Sr2CuPtO6 (space group R-3) was studied in r2SCAN, where its formation energy per atom equals -1.6 eV per atom.

Ca2NbN3 (space group Cmc21) was studied in r2SCAN, where its formation energy per atom equals -1.4 eV per atom.

Within r2SCAN, Au2Sr2Ba3 (space group C2/m, No. 12) is found to have a formation energy per atom of -0.5 eV per atom.

Al11Mg18 (space group Cm, No. 8) was studied in r2SCAN, where its formation energy per atom equals 0.0 eV per atom.

Within r2SCAN+rVV10, ordered BaSe0.25S0.75 (space group P2/m, No. 10) is found to have a formation energy per atom of -2.4 eV per atom.

HfKRbS3 (space group C2/c, No. 15) was studied in r2SCAN+rVV10, where its formation energy per atom equals -1.7 eV per atom.

Ca2RbCsP2 (space group P4mm, No. 99) was studied in r2SCAN+rVV10, where its formation energy per atom equals -1.0 eV per atom.

C26H32N4NiO4P2S4 (space group P-1) was studied in r2SCAN+rVV10, where its formation energy per atom equals -0.2 eV per atom.

RhNa2K3F9 (space group C2/m, No. 12) was studied in r2SCAN, where its formation energy per atom equals -2.6 eV per atom.

Within r2SCAN, BiNa7O6 (space group C2/m, No. 12) is found to have a formation energy per atom of -1.5 eV per atom.

TlBi2ScO6 (space group R3) was studied in r2SCAN, where its formation energy per atom equals -1.8 eV per atom.

InBaNaTe3 (space group P2_1/m, No. 11) was studied in r2SCAN+rVV10, where its formation energy per atom equals -1.2 eV per atom.

Within r2SCAN, CmAsS (space group P2_1/m, No. 11) is found to have a formation energy per atom of -1.7 eV per atom.

Within r2SCAN, Co3La6Te (space group P2_1/m, No. 11) is found to have a formation energy per atom of -0.3 eV per atom.

Dy2PrCs3S6 (space group C2/m, No. 12) was studied in r2SCAN+rVV10, where its formation energy per atom equals -2.2 eV per atom.

Within r2SCAN, MgH4C4O6 (space group I222, No. 23) is found to have a formation energy per atom of -1.1 eV per atom.

Within r2SCAN+rVV10, BiNa3Cl6 (space group C2, No. 5) is found to have a formation energy per atom of -1.8 eV per atom.

HfHg3S2Cl6 (space group P2_1/c, No. 14) was studied in r2SCAN+rVV10, where its formation energy per atom equals -1.3 eV per atom.

C13H18BF4NO2 (space group P2_1, No. 4) was studied in r2SCAN+rVV10, where its formation energy per atom equals -0.6 eV per atom.

Within r2SCAN+rVV10, C8H19ClGaN (space group P-1, No. 2) is found to have a formation energy per atom of -0.2 eV per atom.

Bi2SbTe3 (space group P-3m1, No. 164) was studied in r2SCAN+rVV10, where its formation energy per atom equals -0.2 eV per atom.

Within r2SCAN+rVV10, K3Er3NpS8 (space group R-3m) is found to have a formation energy per atom of -2.1 eV per atom.

Ba5Ru2O11 (space group C2/c, No. 15) was studied in r2SCAN, where its formation energy per atom equals -2.3 eV per atom.

C16H13Cl2FN2OS (space group P-1) was studied in r2SCAN+rVV10, where its formation energy per atom equals -0.1 eV per atom.

ZnLaAsSe (space group R-3m, No. 166) was studied in r2SCAN+rVV10, where its formation energy per atom equals -1.3 eV per atom.

ZnAu6V (space group P4/mmm, No. 123) was studied in r2SCAN, where its formation energy per atom equals -0.1 eV per atom.

L10 HgPd was studied in r2SCAN, where its formation energy per atom equals -0.2 eV per atom. Experimentally, it has a formation enthalpy of -11.3 kcal/mol, or -0.245 eV/atom.

Within r2SCAN+rVV10, C12H8N2O9P2VZn2 (space group P-1, No. 2) is found to have a formation energy per atom of -0.9 eV per atom.

Within r2SCAN+rVV10, C4H16Fe3N4Se4 (space group C2/c, No. 15) is found to have a formation energy per atom of -0.3 eV per atom.

Within r2SCAN+rVV10, Ba2SnTeSe5 (space group Cmc21) is found to have a formation energy per atom of -1.2 eV per atom.

CoBe2Br6 (space group C2/c, No. 15) was studied in r2SCAN+U+rVV10, where its formation energy per atom equals -0.9 eV per atom.

ZnMnF5 (space group P21/c) was studied in r2SCAN+U, where its formation energy per atom equals -2.7 eV per atom.